DFT results

r²SCAN gives Ba2Au3Ga [Pmm2, no. 25] (remark: without LO-TO splitting) a maximum zone-center phonon frequency (no LO-TO splitting) of 174 cm^-1.